Calculated properties

Calculations on ScNi2Pt2Au (Imm2) with r²SCAN yield an average distance from Pt to its 6 nearest neighbors of 2.550 Å.
With r²SCAN, we obtain for ScNi4Pt (Cmmm, orthorhombic) an average distance from Pt to its 6 nearest neighbors of 2.492 Å.
Calculations on Sc2NiPtSe7 (Imma, orthorhombic) with r²SCAN yield an average distance from Pt to its 6 nearest neighbors of 2.501 Å.
With r²SCAN, we obtain for TiWCoPtSi4 (Cm, monoclinic) an average distance from Pt to its 6 nearest neighbors of 2.508 Å and an average distance from Co to its 6 nearest neighbors of 2.377 Å.